the H-decorated V_Ga near the interface of Al0.25Ga0.75N grown pseudomorphically on GaN(0001) (4.2 Å into the Al0.25Ga0.75N from interface 1, the Ga face, (0001), of GaN against Al0.25Ga0.75N) was studied in HSE (remark: one site in one model), where its net spin moment (charge state -1) equals 1 μB, its length of the H atom's shortest bond, to N (charge state -1) equals 1.027 Å, its intrinsic atomic orbital (IAO) charge of the H atom (charge state -1) equals 0.32 e and its largest Hirshfeld spin of one atom, on N (charge state -1) equals 0.73 μB. A Ga atom (bonded to 4 O; 2.62 Å from the defect) at an O vacancy with one H 2.1 Å away (charge -1; as H on metal; the missing O was bonded to 3 In; the metals nearest to the vacant site are In at 1.8 Å, In at 2.1 Å, In at 2.5 Å, In at 3.7 Å and In at 3.7 Å) in amorphous mixed oxide of indium, gallium and zinc in the atomic proportions 3:1:2 was studied in LAK on r2SCAN geometries (remark: such values missed their lab check; a learned potential made the glass; the structure isn't a minimum in HSE06; it may ionize in a larger cell; metals trap two of the electrons, and in HSE06 such forms are almost never as stable as charge +1; the sign means little, as η is near 1), where its quadrupole coupling C_Q of ⁷¹Ga equals -13.9 MHz. Ta(NH2)I4(ads) → TaI4(ads) + NH2(ads) on ε-TaN(10-11) (N termination) was studied in optB88-vdW//rev-vdW-DF2 (remark: the same calculation in rev-vdW-DF2 missed its lab check; the barrier may be far too high, as the path may not begin at the reactant's lowest pose; only an estimate, as no saddle converged), where its activation barrier from the adsorbed reactant equals 1.02 eV. Within DD-r2SCAN, a complex of a substitutional N impurity at the O site and a substitutional Y impurity at the Hf site in hafnium(IV) oxide [Pca21] (in its lowest form at each charge) (remark: not checked against measurements) is found to have a lowest principal value of the elastic dipole (positive if it expands the crystal) (charge +2, Fermi level at the valence band top) of 10.4 eV, a middle principal value of the elastic dipole (positive if it expands the crystal) (charge +2, Fermi level at the valence band top) of 19.8 eV and a highest principal value of the elastic dipole (positive if it expands the crystal) (charge +2, Fermi level at the valence band top) of 21.7 eV. Within DD-PBE0 on HSE06 geometries, Hf on Zr's site next to Si on Zr's site in monoclinic ZrO2 [P21/c] (charge -1, spin 1/2, about C1 symmetry, nucleus: Zr with 7 O at 2.03 to 2.31 Å, 2.93 Å from the atom with the most spin) (remark: the isotropic part is numerically unsure by about 3 MHz; the isotropic part lacks core polarization) is found to have an isotropic ⁹¹Zr hyperfine coupling a of -5.52 MHz. Within r2SCAN+rVV10, the reaction Y-O + NH3 → Y-NH2 + H-O of one molecule with one Y-O bond in amorphous Y2O3 (at one 2.16 Å bond picked as typical, with the attacked Y bonded to 6 O, and the leaving O to 4 Y at angles of 87°, 100° and 105° to the bond, in the product) (remark: a learned potential made the glass; other bonds change too; the attacked bond doesn't fully break) is found to have a distance from the attacked Y to the leaving O of 2.43 Å, a distance from the attacked Y to the molecule's N of 2.39 Å, a distance from the molecule's N to the transferred H of 3.38 Å and a distance from the leaving O to the transferred H of 0.98 Å. An O atom (bonded to 2 Ga and 1 Zn; 3.73 Å from the defect) at an O vacancy with one H 3.9 Å away (charge -1; as H on metal; the missing O was bonded to 1 Ga and 3 Zn; the metals nearest to the vacant site are Ga at 1.6 Å, Zn at 1.6 Å, Ga at 2.0 Å, Ga at 3.2 Å and Ga at 3.3 Å) in amorphous mixed oxide of indium, gallium and zinc in the atomic proportions 1:3:2 was studied in HSE06 on r2SCAN geometries (remark: such values missed their lab check; a learned potential made the glass; it may ionize in a larger cell; metals trap two of the electrons, and in HSE06 such forms are almost never as stable as charge +1), where its quadrupole coupling C_Q of ¹⁷O equals 5.29 MHz. Within r²SCAN, an O atom (bonded to 1 Ga and 3 Zn; 2.63 Å from the defect) at interstitial H (charge -1; as H on metal; nearest metals Zn at 1.7 Å, Zn at 1.7 Å, Zn at 2.6 Å, Ga at 2.7 Å and Zn at 2.7 Å) in a-Ga-Zn-O (cation ratio Ga:Zn = 1:2) (remark: not checked against measurements; a learned potential made the glass; usually not the lowest form at this charge; without the cell's charged background, about 0.2 eV higher per unit of positive charge; with the core hole its sign may differ) is found to have an initial-state O 1s binding-energy shift (relative to its element's mean in the defect-free film) of 0.43 eV and an initial-state O 1s binding-energy shift (relative to the same atom without the defect) of -0.24 eV. the polar Pca2₁ phase of HfO2 with 6.25 cat.% Sc and compensating vacancies on 1.56% of O sites ((001) film at +1% biaxial strain, one quasi-random Hf30Sc2O63 cell, uniform polarization reversal with oxygen crossing the cation planes, through Pbcm) was studied in r2SCAN+rVV10, where its volume per cation site (at the transition state) equals 32.74 Å³ and its calculated band gap (at the transition state) equals 3.78 eV. Within rev-vdW-DF2 on r2SCAN+rVV10 geometries, the reaction Si-O + HBr → Si-Br + H-O of one molecule with one Si-O bond in amorphous SiO_x network with stoichiometry x = 1.75 (represented by Si40O70) (lowest found in a search over such bonds) (remark: the same calculation in r2SCAN+rVV10 missed its lab check on reaction energies; the glass is a bond-switching model) is found to have a reaction energy (from the free gas and the empty glass, negative if favourable) of -0.33 eV. Within HISS, a vacant Si site near the interface between a SiO2 overlayer and Si0.75Ge0.25(001) constrained to the in-plane lattice of Si (3.5 Å into the Si0.75Ge0.25 from interface 1) (remark: one site in one model; one charge is only metastable; a nearby site is lower; a lower state of another sort isn't counted; includes a wider rearrangement of the stack; the same calculation in HSE06 missed its lab check) is found to have a transition level above valence band of Si0.75Ge0.25 (+1/0) of -0.22 eV. Within r2SCAN on HSE06 geometries, a complex of a substitutional Be impurity at the Si site and a substitutional vanadium impurity at the Si site in 4H-carborundum (4H polytype, charge -2, spin 1/2, on the hexagonal site of Si and the quasi-cubic site of Si, about Cs symmetry, nucleus: C with 3 Si at 1.86 to 1.87 Å and 1 V at 2.09 Å, 2.09 Å from the atom with the most spin) (remark: in a test radical the isotropic part was over 25% off the all-electron value) is found to have an isotropic ¹³C hyperfine coupling a of -15.6 MHz and an axial ¹³C hyperfine coupling b (A∥ = a + 2b) of -1.04 MHz. Within rev-vdW-DF2, Sb substituting for one Si atom in the top layer of Si/Ti-terminated TiSi(210) (axes b < c < a) is found to have a height of Sb above the clean surface's top atoms of 0.44 Å, a displacement of Sb from the lattice site of 0.45 Å, a distance from Sb to the nearest Si of 2.67 Å, a distance from Sb to the nearest Ti of 2.72 Å, a Bader charge of Sb of -0.91 e and a largest displacement of a host atom of 0.11 Å. *CH3C → *CH2C + *H on the Hf/N-terminated HfN(100) facet was studied in RPBE//rev-vdW-DF2, where its activation barrier from the adsorbed reactant equals 0.75 eV. The recoil ejection of H from the surface of H-terminated Si0.5Ge0.5(100)-(2×1) (one H per dimer atom) after addition of 2.4 HCl per nm² (kick along the outward normal to the H atom, which has 1 H-Ge bond to the surface and lies 1.84 Å below the highest atom, 1.22 nm² cell at 0 K, one trajectory after a recoil of 3.322 eV) was studied in r2SCAN molecular dynamics, where its greatest force pulling the H back equals 2.70 eV/Å, its rise of the H at the greatest force equals 0.53 Å, its angle of its flight from the normal (as the H comes clear) equals 29 degrees, its kinetic energy of its lateral motion (as the H comes clear) equals 0.04 eV, its kinetic energy of the slab (as the H comes clear) equals 0.02 eV and its largest displacement in the slab (as the H comes clear) equals 0.05 Å. The removal of one surface atom as AsO(g) on GaAs(110) + 2.2 O/nm² (adsorbed on the bare surface) (1.35 nm² cell) was studied in rev-vdW-DF2//r2SCAN+rVV10 (remark: not checked against measurements; a rebuilt layer, which a real surface needn't reach; an upper bound), where its removal energy (at the easiest site found, with any ligands taken from the surface) equals 4.33 eV.